{"formula": "CoAg", "sg": "P4/nmm, #129", "xc": "EAM (force field)", "bulk modulus B [GPa]": 135}
{"formula": "MoCr₃B₄", "sg": "Amm2, #38", "xc": "MACE-MPA-0 (machine-learned potential)", "bulk modulus B [GPa]": 316}
{"formula": "CoCu", "sg": "P6̄m2, #187", "xc": "PET-OMat-S (machine-learned potential)", "bulk modulus B [GPa]": 171}
{"formula": "SnPbGe₂Se₄", "sg": "Pm, #6", "xc": "rVV10", "bulk modulus B [GPa]": 29}